ZnHgS2 (space group Pmc21) | DFT-HSE06 (remark: doubtful: it includes the strain energy of another functional's geometry) | enthalpy of mixing ΔH_mix from the P63mc end members ZnS and HgS: 11.00 meV/atom